formula	symmetry	case	theory	remark	result
AgCdAlTe3	Cm	interstitial H	r2SCAN+rVV10 with HSE06 band edges	-	transition level (1+/1−) above Ev 0.43 eV; transition level (1+/1−) below Ec 0.90 eV
orthorhombic perovskite ScAlO3	-	V_Sc defect	r2SCAN with HSE06 band edges	-	triple acceptor level (2−/3−) above Ev 2.22 eV; triple acceptor level (2−/3−) below Ec 4.36 eV
Ba3Al3As5	R-3c	C_As defect, 36f site at (0.06, 0.2, 0.31), most favorable growth conditions for the defect	r2SCAN+rVV10 with HSE06 band edges	further charges may be stable	formation energy at the VBM for charge state 0 2.31 eV; formation energy at the VBM for charge state -1 2.64 eV
WO2Cl2	Pmc2_1	V_Cl defect	HSE06	further charges may be stable	donor level (1+/0) above Ev 2.59 eV; donor level (1+/0) below Ec 0.61 eV
Ca3AuN	Pm-3m	(100) surface, ending in Ca2N over CaAu	r2SCAN	-	work function φ 2.87 eV
HfO2	Pca21	Al on Hf's site next to Sc on Hf's site	HSE06	-	metastable double acceptor level (1−/2−) above Ev 1.31 eV; metastable double acceptor level (1−/2−) below Ec 4.77 eV
Os2Si3	Pbcn	Al_Si defect, 8d site (0.18, 0.06, 0.59), growth conditions most favorable to the defect	r2SCAN with HSE06 band edges	-	formation energy (EF = Eg/2) 0.33 eV
Sn(S1−xTex)2 (x = 0.0555)	P-3m1	disordered solid solution	r2SCAN+rVV10	-	⟨dNN(Sn–S)⟩ 2.58 Å; ⟨dNN(Sn–Te)⟩ 2.85 Å
HfZrO4	Pc	Al_Hf–C_O pair, alloy with ordered site occupancy	PBE0	-	E_bind for Al_Hf^{1-} + C_O^{1+} → (Al_Hf-C_O)^{0} (isolated defects minus complex) 1.37 eV; E_bind for Al_Hf^{1-} + C_O^{2-} → (Al_Hf-C_O)^{3-} (isolated defects minus complex) -0.27 eV
Cd4Al6MoO16	I-43m	F_O defect, Wyckoff position 8c at (0.11, 0.11, 0.11), growth conditions giving the defect its lowest formation energy	r2SCAN with HSE06 band edges	-	formation energy (EF = Eg/2) -0.11 eV
BiCdS2Br	C2/m	V_S defect, crystallographic site 4i, (x, y, z) = (0.36, 0, 0.95)	DD-RSH-CAM	further charges may be stable	transition level (2+/0) above Ev 1.79 eV; transition level (2+/0) below Ec 1.07 eV
ThPS	P4/nmm	(101) facet, outermost layer S, subsurface P	r2SCAN	-	work function φ 3.91 eV
Ba2BiInS5	Cmc21	Eu on Bi's site	r2SCAN+rVV10 with HSE06 band edges	-	no-phonon line energy for hole trapping by the defect in charge state -1 1.23 eV; Franck-Condon shift dFC for capture of a hole by a center of charge -1 0.30 eV; avg. phonon energy (h⁺ capture at q = -1) 26 meV; Huang–Rhys factor S (lower bound, hole capture, q = -1) 11.6; classical barrier for nonradiative hole capture in charge state -1 0.71 eV; Eem (radiative h⁺ capture, initial charge -1) 0.93 eV
zinc blende MgSe	-	(110) facet, outermost layer MgSe, subsurface MgSe, from the bulk band edges	r2SCAN+rVV10	-	E_vac − E_CBM 3.27 eV
LaRhO3	Pnma	Rh vacancy	HSE06	-	triple acceptor level (2−/3−) above Ev 0.43 eV; triple acceptor level (2−/3−) below Ec 1.70 eV
2H-MoS2	-	Cl_S–P_S pair	HSE06	-	E_bind for Cl_S^{1+} + P_S^{1-} → (Cl_S-P_S)^{0} (isolated defects minus complex) 0.50 eV; E_bind for Cl_S^{0} + P_S^{1-} → (Cl_S-P_S)^{1-} (isolated defects minus complex) 0.01 eV